DFT results

Task: estimate the DFT-r2SCAN result for Cl added to a threefold-coordinated C atom (bonded to three Si) near the 4H-SiC(0001)–Al2O3 interface (in the 4H-SiC, 1.0 Å away from interface 2 with Al2O3, C face (000-1)) (remark: one site in one model; the site was built around H, so may be tight; a lower structure may be missing; includes a wider rearrangement of the stack; involves a charge that breaks a bond of the interface's own; not checked against measurements).
Answer: Cl binding energy E_b (free-atom reference, positive if bound, E_F at 4H-SiC midgap) 3.74 eV